First-principles data

| crystal | system | method | remark | result |
|---|---|---|---|---|
| SiHCl3(ads) → SiHCl2(ads) + Cl(ads) on the Mo(321) surface | - | r2SCAN+rVV10//rev-vdW-DF2 | not checked against measurements | ΔE_rxn (species adsorbed separately) -3.91 eV |
| SiClN(CH3)2* → N(CH3)2* + SiCl* step on the Si-terminated PtSi(011) surface, indexed with b < a < c | - | rev-vdW-DF2 | not checked against measurements | ΔE_rxn (species adsorbed separately) 0.01 eV |
| surface reaction MoO2NBr(ads) → MoO2N(ads) + Br(ads) on the Mo/N-terminated (001) plane of β-Mo2N | - | optB88-vdW//rev-vdW-DF2 | this method puts whole depositions too far uphill | ΔE_rxn (species adsorbed separately) -0.34 eV |
| clean (0001) facet of Ru | reaction [C5H7O2]* + Ru(PhEt)(Et-chd) → [C5H7O2]Ru(PhEt)* + Et-chd (Ru(PhEt)(Et-chd) = (1-ethyl-1,4-cyclohexadiene)(ethylbenzene)ruthenium) at a full inhibitor layer of acetylacetone (enol) (bound by Hacac → C5H7O2* + ½ H2; 2.5 per nm²), 1.57 nm² cell | optB88-vdW//r2SCAN+rVV10 | not checked against measurements | overall reaction energy, separated reactants to separated products 1.09 eV |
| surface dissociation AlH(N(CH3)3)* → AlH* + N(CH3)3* on RhAl(110) with Al/Rh termination | - | r2SCAN+rVV10//rev-vdW-DF2 | this method puts whole depositions too far uphill | ΔE_rxn (species adsorbed separately) 0.45 eV |
| monoclinic HfO2(-111) hydroxylated with 2.3 terminal OH, 2.3 bridging OH and 2.3 H2O per nm² | etch step *Hf + *OH + HF(g) + HF(g) → *Hf-F + HF(g) + H2O(g) (HF turning OH into H2O, with a second HF as the proton's relay), 1.31 nm² cell | ωB97M-V//r2SCAN+rVV10 | not checked against measurements | overall reaction energy, separated reactants to separated products -0.25 eV; reaction energy from the separated reactants to the separated products, at the best site found -0.48 eV |
| reaction Ir(cyclo[CCH2CH2CHCHCH2CH2CH])(EtCp)* → Ir(EtCp)* + cyclo[CCH2CH2CHCHCH2CH2CH]* on Ir(111) | - | r2SCAN+rVV10//rev-vdW-DF2 | this method puts whole depositions too far uphill | ΔE_rxn (species adsorbed separately) 0.00 eV |
| amorphous Si3N4 with 4.3 NH2 and 4.3 NH per 100 Å² of surface | reaction N-H* + HfCpCl3 → N-Hf(C5H5)Cl2* + HCl (HfCpCl3 = trichloro(cyclopentadienyl)hafnium), 1.16 nm² cell | r2SCAN+rVV10 | not checked against measurements; its edge-sharing tetrahedra may be unusually reactive; one patch of a glass that a learned potential made; the slab has a lower form | overall reaction energy, separated reactants to separated products -0.22 eV |
| wurtzite CoO(0001) with 5.7 bridging OH per nm² (a model of native cobalt oxide) | reaction MoCl5 → MoCl4* + Cl* at a full inhibitor layer of acetylacetone (enol) (bound by Hacac + OH* → C5H7O2* + H2O; 2.8 per nm²), less one molecule per cell,, 1.40 nm² cell | r2SCAN+rVV10 | not checked against measurements; a product has no bond to the surface, and might desorb; a surface atom is drawn up, over an unknown barrier | final-state energy with products adsorbed, relative to reactants at infinite separation -3.52 eV |
| amorphous SiO2 surface bearing 4.1 OH groups per nm² | reaction O-[C3H9Si]* + MoOF4 → O-MoOF3* + [C3H9Si]F at a full inhibitor layer of (dimethylamino)trimethylsilane (bound by SiMe3(NMe2) + H* → SiC3H9* + C2H7N; 2.8 per nm²), 1.45 nm² cell | HSE06-D3(BJ)//r2SCAN+rVV10 | not checked against measurements; one patch of a glass that a learned potential made; the separated products may be too high; the slab has a lower form | overall reaction energy, separated reactants to separated products 0.04 eV |
| CF3C(O)CO(ads) → CC(CF3)O(ads) + O(ads) on the Rh(211) surface | - | rev-vdW-DF2 | not checked against measurements | ΔE_rxn (species adsorbed separately) -0.50 eV |
| SiBr2I2* → SiBrI2* + Br* on Si-terminated TiSi(210) (b < c < a) | - | optB88-vdW//rev-vdW-DF2 | not checked against measurements; an adsorbate has partly split | ΔE_rxn (species adsorbed separately) -0.93 eV |
| *CH3CHCH → *CH2CHCH + *H on NiSi2(111) (Si-terminated) | - | optB88-vdW//rev-vdW-DF2 | not checked against measurements | ΔE_rxn (species adsorbed separately) 0.08 eV |
| the reaction SiH2* → SiH* + H* on Si-terminated ZrSi2(021) (axes c < a < b) | - | r2SCAN+rVV10//rev-vdW-DF2 | not checked against measurements | ΔE_rxn (species adsorbed separately) -0.57 eV |
| amorphous TiO2 surface bearing 4.1 OH groups per nm² | reaction O-H* + HfCl4 → O-HfCl3* + HCl at a full inhibitor layer of 3-hexyne (bound by hexyne + H* → C6H11*; 2.7 per nm²), less one molecule per cell,, 1.46 nm² cell | optB88-vdW//r2SCAN+rVV10 | not checked against measurements; one patch of a glass that a learned potential made; the separated products may be too high | overall reaction energy, separated reactants to separated products -0.76 eV |
| decomposition of CH3CH2CH3* into CH3CHCH3* and H* over Si/Ti-terminated TiSi2(131) in the C54 phase (lattice constants ordered a < b < c) | - | optB88-vdW//rev-vdW-DF2 | not checked against measurements | ΔE_rxn (species adsorbed separately) 0.30 eV |
| reaction C2H6* → 2 CH3* on Ni-terminated δ-Ni2Si(100) (axes b < a < c) | - | r2SCAN+rVV10//rev-vdW-DF2 | not checked against measurements | ΔE_rxn (species adsorbed separately) 0.07 eV |
| clean (110) facet of W | reaction benzotriazole → C6H5N3* (with its ring open), 1.13 nm² cell | r2SCAN+rVV10 | not checked against measurements | final-state energy with products adsorbed, relative to reactants at infinite separation -5.23 eV |
| otherwise H-terminated Si0.75Ge0.25(001)-(2×1) | reaction Cl* + H* → HCl(g) (recombinative desorption) at the two atoms of one dimer (Si-Cl and Si-H), 2.41 nm² cell | RPBE//r2SCAN+rVV10 | not checked against measurements; one random arrangement of the alloy | reaction energy to the separated products 2.46 eV; ΔE_rxn (adsorbed products, before desorption) 2.42 eV; E_des (product) 0.05 eV |
| the reaction Ta(NH2)I* → TaI* + NH2* on N-terminated ε-TaN(10-11) | - | optB88-vdW//rev-vdW-DF2 | this method puts whole depositions too far uphill | ΔE_rxn (species adsorbed separately) -0.09 eV |
| Cl–H bond cleavage in adsorbed HCl, leaving Cl* and H*, on IrAl(110) with mixed Al/Ir termination | - | rev-vdW-DF2 | not checked against measurements | ΔE_rxn (species adsorbed separately) -1.37 eV |
| CH3NH(ads) → CH3N(ads) + H(ads) on the Co(0001) surface | - | optB88-vdW//rev-vdW-DF2 | not checked against measurements | ΔE_rxn (species adsorbed separately) -0.63 eV |
| hydrogen-passivated Si(100)-2×1 surface with one hydrogen atom on each dimer atom | etch step (*Si)2(*SiH)SnH + F2(g) → (*Si)(*SiH)SnHF + *SiF (F2 breaking the Sn-Si back bond; Sn in place of the reacting Si atom), 1.18 nm² cell | r2SCAN+rVV10 | not checked against measurements | E_rxn (product minus isolated reactants) -6.24 eV |
| elementary step C2H5* → C2H4* + H* at the Co/Si-terminated (100) surface of CoSi | - | r2SCAN+rVV10//rev-vdW-DF2 | not checked against measurements; the slab's lower magnetic state isn't used | ΔE_rxn (species adsorbed separately) 0.11 eV |